Calculated properties

* the aqueous equilibrium [As(HPO4)(OH)4]⁻ ⇌ [AsO2(HPO4)(OH)]²⁻ + H2O + H⁺, ligand, in any protonation state: phosphate: r2SCAN-D4/SMD//B3LYP-D4 with 12 explicit outer waters (remark: the same calculation in ωB97M-V/SMD missed its lab check; the method's mean absolute error on like measurements is 2.6 log units) pKa at 25 °C -2.2
* hydroxylated α-cristobalite SiO2(101) (single silanols, 4.9 OH/nm²), band of the bend of OH bonded to Si (mixed with the Si-O stretch of OH bonded to Si; motion of the slab's own bonds; 3 modes per cell) at the reacting site after the step Ga-O-H* + HfCl4 → Ga-O-HfCl3* + HCl (earlier: GaMe3 binds at O-H and loses Me as CH4, then H2O replaces the grafted group's Me with OH, releasing CH4 (twice)), cell covering 1.6 square nanometres: rev-vdW-DF2 (remark: such values missed their lab check in r2SCAN+rVV10; the product may have lower forms) harmonic wavenumber (intensity-weighted mean) 867 cm-1
* anatase TiO2 with 1 Lu for Ti and 1 F for O in 16 formula units, lowest arrangement found, stress-free, space group Pm, the ideal anatase cell's axes a ≤ b: r2SCAN+rVV10 (remark: not checked against measurements; functionals disagree on whether it's polar; the cell is polar, so this may be a frozen ferroelectric's response; includes local shifts around the defects) ionic polarization from formal charges 1.8 μC/cm²
* gaseous TiMeF, name: fluoro(methyl)titanium: G0W0@ωB97X-D3(BJ)//ωB97X-D3(BJ) (remark: not checked against measurements) binding energy of occupied level 1 (counted from the highest, with levels of like energy grouped) 7.4 eV, binding energy of occupied level 2 (counted from the highest, with levels of like energy grouped) 8.4 eV, binding energy of occupied level 3 (counted from the highest, with levels of like energy grouped) 9.6 eV, binding energy of occupied level 4 (counted from the highest, with levels of like energy grouped) 9.7 eV, binding energy of occupied level 5 (counted from the highest, with levels of like energy grouped) 13.6 eV, binding energy of occupied level 6 (counted from the highest, with levels of like energy grouped) 13.6 eV